DFT results

Within SOGGA, the (100) face of SrAuP (#71) (4.3 Å film) (remark: doubtful: it includes the strain energy of another functional's geometry) is found to have a surface energy of 0.9 J/m².

Within r2SCAN meta-GGA, the (10-10) face of CoAuCuSn<sub>3</sub> (#164) (7.0 Å film) is found to have a surface energy of 1.0 J/m².

Within r2SCAN+D3(BJ)-ATM, the (110) face of CdHgTe<sub>2</sub> (#122) (6.9 Å film) is found to have a surface energy of 0.3 J/m².

The (001) face of BaAgI<sub>3</sub> (#12) (20.3 Å film) was studied in MACE-MPA-0 (machine-learned potential), where its surface energy equals 0.1 J/m².

The (10-10) face of Ra<sub>2</sub>SrPo<sub>3</sub> (#164) (13.1 Å film) was studied in PET-MAD-S 1.6 (machine-learned potential) (remark: doubtful: the cell's symmetry or starting geometry may have kept it from a lower structure), where its surface energy equals 0.7 J/m².

Within MS-PBEl, the (110) face of RuIr (#141) (8.1 Å film) (remark: doubtful: it includes the strain energy of another functional's geometry) is found to have a surface energy of 3.3 J/m².

Within HISS, the (10-11) face of Pd<sub>6</sub>Ga<sub>8</sub>Al (#148) (11.7 Å film) (remark: doubtful: it includes the strain energy of another functional's geometry) is found to have a surface energy of 1.4 J/m².

Within DFT (PBEsol), the (10-11) face of HfPt<sub>2</sub>O<sub>6</sub> (#162) (12.5 Å film) is found to have a surface energy of 1.5 J/m².

The (111) face of Ni<sub>2</sub>Si (#225) (15.2 Å film) was studied in vdW-DF3-opt1 (remark: doubtful: it includes the strain energy of another functional's geometry), where its surface energy equals 1.7 J/m².

The (110) face of PdCuAl<sub>2</sub> (#225) (12.7 Å film) was studied in MACE-MPA-0 (machine-learned potential), where its surface energy equals 1.0 J/m².

Within HSE06 hybrid DFT, the (010) surface of CsHS2O7 (P-1) (7.6 Å film) is found to have a surface energy of 0.1 J/m².

The (100) surface of LaYCrN4 (P21/m) (10.5 Å film) was studied in OFR2 (remark: doubtful: it includes the strain energy of another functional's geometry), where its surface energy equals 1.3 J/m².

The (110) surface of Ti5Mo (P-1) (7.9 Å film) was studied in HSEsol (remark: doubtful: it includes the strain energy of another functional's geometry), where its surface energy equals 2.6 J/m².

The (110) face of Sc<sub>4</sub>AgZn<sub>5</sub> (#123) (4.6 Å film) was studied in MACE-MPA-0 (machine-learned potential), where its surface energy equals 1.1 J/m².

The (110) face of TiV<sub>4</sub>Pt<sub>5</sub> (#123) (7.6 Å film) was studied in SevenNet-l3i5 (machine-learned potential), where its surface energy equals 2.1 J/m².

Within DFT (PBEsol), the (001) face of La<sub>5</sub>RuTe<sub>4</sub> (#87) (6.4 Å film) is found to have a surface energy of 0.5 J/m².

The (10-10) face of Nb<sub>6</sub>FeAs<sub>2</sub> (#189) (18.3 Å film) was studied in HSE06 hybrid DFT (remark: doubtful: it includes the strain energy of another functional's geometry), where its surface energy equals 1.8 J/m².

Within r2SCAN+rVV10, the (110) surface of Zr2InAl (P4/mmm) (4.3 Å film) is found to have a surface energy of 1.7 J/m².

Within DFT (PBEsol), the (100) face of Y<sub>3</sub>PSb<sub>2</sub> (#139) (10.5 Å film) is found to have a surface energy of 1.2 J/m².

Within DFT (PBEsol), the (10-10) face of Zr<sub>2</sub>MoB<sub>6</sub> (#191) (13.9 Å film) is found to have a surface energy of 2.9 J/m².

Within DFT (PBEsol), the (010) surface of KCNS (Pbcm) (9.9 Å film) is found to have a surface energy of 0.2 J/m².

The (10-10) face of Ba<sub>2</sub>PdSn<sub>6</sub> (#164) (5.9 Å film) was studied in PET-OMAD-S (machine-learned potential), where its surface energy equals 0.4 J/m².

The (110) face of LiMnF<sub>4</sub> (#14) (8.5 Å film) was studied in r2SCAN+rVV10 (remark: doubtful: it includes the strain energy of another functional's geometry), where its surface energy equals 0.9 J/m².

The (001) surface of TiCoP (Pnma) (13.5 Å film) was studied in OFR2 (remark: doubtful: it includes the strain energy of another functional's geometry), where its surface energy equals 2.8 J/m².